First-principles data

Task: estimate the PBEsol ΔSCF on HSE06 geometries result for the mean line of the regular Hf atoms inside the amorphous HfO2 in a stack of Al-doped HfO2/SiO2 on Si(001) (remark: one small model of the interface).
Answer: difference of the Hf 4f binding energy from that of gaseous HfF4 (the solid's counted from the valence band maximum of Si, and the gas's from the vacuum level) -7.60 eV

Task: estimate the PBEsol ΔSCF on r²SCAN geometries result for a Hf atom (bonded to 6 O at 1.96 to 2.54 Å; 2.6 Å from the defect's centre; 5.5 Å into the amorphous HfO2 from the electrode's outer plane) at an O vacancy (4.2 Å into the amorphous HfO2 from the electrode's outer plane) in a stack of amorphous HfO2 layer between (001)-oriented TiN electrodes with an additional 5.2 oxygen atoms per square nanometre (remark: atoms' shifts narrowly missed their lab check; one small model of the interface; the stack has a lower, rebuilt form; includes a wider rearrangement of the stack; atoms move off their sites; the defect has rebonded away from its first site; the oxide's binding energies are probably too high).
Answer: difference of the Hf 4f binding energy from that of gaseous HfF4 (the solid's counted from the Fermi level, and the gas's from the vacuum level) -8.60 eV

Task: estimate the r²SCAN ΔSCF result for a Hf atom (bonded to 5 O at 2.02 to 2.19 Å, 1 F at 2.14 Å and 1 N at 2.19 Å; bonded to the added F; 2.2 Å into the amorphous HfO2 from the electrode's outer plane) at interstitial F (1.8 Å into the amorphous HfO2 from the electrode's outer plane) in a stack of HfO2/SiO2 (both amorphous) between (001)-oriented TiN electrodes with O added at an areal density of 1.7 nm⁻² (remark: atoms' shifts narrowly missed their lab check; one small model of the interface; includes a wider rearrangement of the stack; a final state screened by an electron from the metal, up to 1 eV under the poorly screened one; the oxide's binding energies are probably too high).
Answer: difference of the Hf 4f binding energy from that of gaseous HfF4 (the solid's counted from the Fermi level, and the gas's from the vacuum level) -8.66 eV

Task: estimate the LAK ΔSCF on r²SCAN geometries result for a Hf atom (bonded to 6 O at 2.00 to 2.23 Å; 3.0 Å into the monoclinic HfO2(010) from the electrode's outer plane) in a stack of monoclinic HfO2(010) between Pt(111) electrodes (remark: atoms' shifts narrowly missed their lab check; one small model of the interface; the oxide's binding energies are probably too high).
Answer: difference of the Hf 4f binding energy from that of gaseous HfF4 (the solid's counted from the Fermi level, and the gas's from the vacuum level) -9.05 eV

Task: estimate the PBEsol ΔSCF on r²SCAN geometries result for a Hf atom (bonded to 4 O at 1.98 to 2.29 Å, 1 Al at 2.91 Å and 1 Ti at 3.27 Å; 2.6 Å into the monoclinic HfO2(001) from the electrode's outer plane) in a stack of Ti3AlC(001)/m-HfO2(001)/Ti3AlC(001) stack (remark: atoms' shifts narrowly missed their lab check; one small model of the interface; the stack's own moments are left out; a final state screened by an electron from the metal, up to 1 eV under the poorly screened one; the oxide's binding energies are probably too high).
Answer: difference of the Hf 4f binding energy from that of gaseous HfF4 (the solid's counted from the Fermi level, and the gas's from the vacuum level) -8.84 eV

Task: estimate the PBEsol ΔSCF on r²SCAN geometries result for a Hf atom (bonded to 5 O at 2.02 to 2.56 Å and 1 N at 2.29 Å; 2.6 Å into the amorphous HfO2 from the electrode's outer plane) in a stack of amorphous HfO2 between TaN(001) electrodes with 4.8 more O per nm² (remark: atoms' shifts narrowly missed their lab check; one small model of the interface; the stack has a lower, rebuilt form; a final state screened by an electron from the metal, up to 1 eV under the poorly screened one; the oxide's binding energies are probably too high).
Answer: difference of the Hf 4f binding energy from that of gaseous HfF4 (the solid's counted from the Fermi level, and the gas's from the vacuum level) -8.18 eV

Task: estimate the HSE06 ΔSCF on HSE06+D3(BJ) geometries result for the mean line of the regular Hf atoms inside the amorphous HfO2 in a stack of amorphous HfO2 on monolayer MoS2 (remark: one small model of the interface).
Answer: difference of the Hf 4f binding energy from that of gaseous HfF4 (the solid's counted from the valence band maximum of monolayer MoS2, and the gas's from the vacuum level) -10.77 eV

Task: estimate the LAK ΔSCF on r²SCAN geometries result for a Hf atom (bonded to 7 O at 2.05 to 2.82 Å; 3.0 Å into the orthorhombic Hf0.5Zr0.5O2 from the electrode's outer plane that the polarization points towards) in a stack of orthorhombic Hf0.5Zr0.5O2 slab between the (111) surfaces of two TiN electrodes, with a further 5.6 O atoms per square nanometre (remark: atoms' shifts narrowly missed their lab check; one small model of the interface; the oxide has a head-to-head domain wall; a final state screened by an electron from the metal, up to 1 eV under the poorly screened one; the oxide's binding energies are probably too high).
Answer: difference of the Hf 4f binding energy from that of gaseous HfF4 (the solid's counted from the Fermi level, and the gas's from the vacuum level) -8.26 eV

Task: estimate the r²SCAN ΔSCF result for a Hf atom (bonded to 4 O at 1.93 to 2.28 Å and 1 C at 2.38 Å; 2.5 Å into the monoclinic HfO2(001) from the electrode's outer plane) in a stack of TaC(001)/m-HfO2(001)/TaC(001) stack (remark: atoms' shifts narrowly missed their lab check; one small model of the interface; a final state screened by an electron from the metal, up to 1 eV under the poorly screened one; the oxide's binding energies are probably too high).
Answer: difference of the Hf 4f binding energy from that of gaseous HfF4 (the solid's counted from the Fermi level, and the gas's from the vacuum level) -8.75 eV

Q: What does r²SCAN ΔSCF give for a Hf atom (bonded to 7 O at 2.05 to 2.35 Å; 3.1 Å into the amorphous HfO2 from the electrode's outer plane) in a stack of amorphous HfO2 layer between (110)-oriented tungsten electrodes with an additional 6.2 oxygen atoms per square nanometre (remark: atoms' shifts narrowly missed their lab check; one small model of the interface; the stack has a lower, rebuilt form; a final state screened by an electron from the metal, up to 1 eV under the poorly screened one; the oxide's binding energies are probably too high)?
A: The difference of the Hf 4f binding energy from that of gaseous HfF4 (the solid's counted from the Fermi level, and the gas's from the vacuum level) is -8.55 eV.

Task: estimate the r²SCAN ΔSCF result for a Hf atom (bonded to 7 O at 2.08 to 2.27 Å; 3.1 Å into the monoclinic HfO2(010) from the electrode's outer plane) in a stack of monoclinic HfO2(010) film with Mo(110) top and bottom electrodes and 5.6 × 10¹⁴ cm⁻² of extra oxygen (remark: atoms' shifts narrowly missed their lab check; one small model of the interface; a final state screened by an electron from the metal, up to 1 eV under the poorly screened one; the oxide's binding energies are probably too high).
Answer: difference of the Hf 4f binding energy from that of gaseous HfF4 (the solid's counted from the Fermi level, and the gas's from the vacuum level) -8.32 eV

Q: What does r²SCAN ΔSCF on HSE06 geometries give for the mean line of the regular Hf atoms inside the amorphous HfO2 in a stack of amorphous SiO2 capped with amorphous HfO2 (remark: one small model of the interface)?
A: The difference of the Hf 4f binding energy from that of gaseous HfF4 (the solid's counted from the valence band maximum of amorphous HfO2, and the gas's from the vacuum level) is -10.71 eV.

Q: What does r²SCAN ΔSCF on HSE06 geometries give for the mean line of the regular Hf atoms inside the amorphous HfO2 in a stack of HfO2-covered GaAs(110) (remark: one small model of the interface)?
A: The difference of the Hf 4f binding energy from that of gaseous HfF4 (the solid's counted from the valence band maximum of GaAs, and the gas's from the vacuum level) is -8.16 eV.

Task: estimate the HSE06 ΔSCF result for the mean line of the regular Hf atoms inside the amorphous HfO2 in a stack of amorphous InGa3Zn2O8 capped with amorphous HfO2 (remark: one small model of the interface).
Answer: difference of the Hf 4f binding energy from that of gaseous HfF4 (the solid's counted from the valence band maximum of amorphous InGa3Zn2O8, and the gas's from the vacuum level) -11.73 eV

Q: What does PBEsol ΔSCF on r²SCAN geometries give for a Hf atom (bonded to 7 O at 2.09 to 2.27 Å; 2.3 Å from the defect's centre; 2.8 Å into the orthorhombic Hf0.5Zr0.5O2 from the electrode's outer plane that the polarization points away from) at an O vacancy (3.9 Å into the orthorhombic Hf0.5Zr0.5O2 from the electrode's outer plane that the polarization points away from) in a stack of metal–insulator–metal stack of o-Hf0.5Zr0.5O2 and two W(001) contacts, enriched in oxygen by 6.0 atoms per nm² (remark: atoms' shifts narrowly missed their lab check; one small model of the interface; the stack has a lower, rebuilt form; includes a wider rearrangement of the stack; a final state screened by an electron from the metal, up to 1 eV under the poorly screened one; the oxide's binding energies are probably too high)?
A: The difference of the Hf 4f binding energy from that of gaseous HfF4 (the solid's counted from the Fermi level, and the gas's from the vacuum level) is -8.62 eV.

Q: What does PBEsol ΔSCF on r²SCAN geometries give for a Hf atom (bonded to 7 O at 2.01 to 2.30 Å; 5.2 Å into the amorphous HfO2 from the electrode's outer plane) in a stack of amorphous HfO2 between Ru(0001) electrodes (remark: atoms' shifts narrowly missed their lab check; one small model of the interface; the stack has a lower, rebuilt form; the oxide's binding energies are probably too high)?
A: The difference of the Hf 4f binding energy from that of gaseous HfF4 (the solid's counted from the Fermi level, and the gas's from the vacuum level) is -9.22 eV.